Formula & Space group & Functional & Remark & Top optical phonon [cm⁻¹] \\
\hline
MgCd2F6 & P-31m & DFT-PBEsol & without LO-TO splitting & 446 \\